Calculated properties

DFT (r2SCAN) predicts that BaSi2(11-20) surface (P6/mmm, No. 191) (16.4 Å thick) has a density of states within about 0.2 eV of the Fermi level of 0.395 states/eV per atom. DFT (PBE) predicts that Pt2InAs(100) surface (Pmn21, No. 31) (5.5 Å thick) has a density of states within about 0.2 eV of the Fermi level of 0.508 states/eV per atom. DFT-LDA gives LaIrSi3(100) surface (I4mm, No. 107) (6.4 Å thick) a density of states within about 0.2 eV of the Fermi level of 0.386 states/eV per atom. DFT (PBEsol) gives Fe2CoNi(110) surface (P4/mmm, No. 123) (8.1 Å thick) a density of states within about 0.2 eV of the Fermi level of 0.794 states/eV per atom, a spin polarisation near the Fermi level of -61.98 % and a largest spin moment on one atom of 2.878 μB. DFT (PBEsol) predicts that AgCrTe2(11-20) surface (P-3m1, No. 164) (4.2 Å thick) has a density of states within about 0.2 eV of the Fermi level of 0.510 states/eV per atom, a spin polarisation near the Fermi level of 99.91 % and a largest spin moment on one atom of 3.125 μB. r2SCAN+D3(BJ) predicts that the (100) surface of GaAl (Aem2) (9.1 Å film) (remark: doubtful) has a density of states within about 0.2 eV of the Fermi level of 0.196 states/eV per atom. DFT (r2SCAN) predicts that the (11-20) surface of LaCo2Ge (R-3m) (6.1 Å film) has a density of states within about 0.2 eV of the Fermi level of 0.836 states/eV per atom. DFT-LDA gives Pt2AgZn(110) surface (P4/mmm, No. 123) (8.1 Å thick) a density of states within about 0.2 eV of the Fermi level of 0.478 states/eV per atom. DFT (PBEsol) gives PdNiSi2(010) surface (Pmc21, No. 26) (11.7 Å thick) a density of states within about 0.2 eV of the Fermi level of 0.478 states/eV per atom. DFT (r2SCAN) predicts that Nb(110) surface (Im-3m, No. 229) (7.0 Å thick) has a density of states within about 0.2 eV of the Fermi level of 1.308 states/eV per atom. DFT-LDA gives AlIn (P4/mmm) a density of states within about 0.2 eV of the Fermi level of 0.430 states/eV per atom and a mean Fermi velocity of 14.50 10⁵ m/s. DFT-LDA predicts that MgLiSn (F-43m, No. 216) has a density of states within about 0.2 eV of the Fermi level of 0.426 states/eV per atom and a mean Fermi velocity of 8.488 10⁵ m/s. DFT (PBEsol) gives the (001) surface of MgNiTe4 (P21/c) (10.0 Å film) a density of states within about 0.2 eV of the Fermi level of 0.445 states/eV per atom. RPBE predicts that the (110) surface of FeRu (P4/mmm) (5.4 Å film) (remark: doubtful) has a density of states within about 0.2 eV of the Fermi level of 2.132 states/eV per atom. DFT (r2SCAN) predicts that Pd3Ni(001) surface (C2/c, No. 15) (8.8 Å thick) has a density of states within about 0.2 eV of the Fermi level of 0.928 states/eV per atom, a spin polarisation near the Fermi level of -58.27 % and a largest spin moment on one atom of 1.188 μB. PBE+D3(BJ) predicts that a sheet of 3R-NbSe2 (R3m, No. 160) (N = 3 layers) has a density of states within about 0.2 eV of the Fermi level of 0.872 states/eV per atom.